Simulation summary

Calculations on ordered Y3Sc0.5Ga0.5N4 in C2/m with PET-OMat-S (machine-learned potential) yield an energy of formation of -1.53 eV per atom.

With DFT (r2SCAN), we obtain for Ta3SiGe5 in C2 (remark: doubtful: it includes the strain energy of another functional's geometry) an energy of formation of -0.22 eV per atom.